Computed values

Crystal; Space group; Case; Functional; Result
PbSnRu; Ima2; -; PBEsol; bulk modulus K 120 GPa
SeS₂; P1; I_{S} (site 1 of 4), 6.25% I substitution; LC-ωPBE; "calculated largest gap near EF 6.695 eV; calculated occupied-unoccupied gap 6.695 eV; total spin magnetic moment of the cell 1 μ_B; maximum spin magnetic moment on a single atom 0.384 μ_B"